Simulation summary

Q: What does LDA give for Bi substituting for Zn in Sr2ZnS3 (space group Pnma) (1 in 8)?
A: The calculated widest gap near the Fermi level is 1.523 eV and the calculated gap between filled and empty levels is 0.000 eV.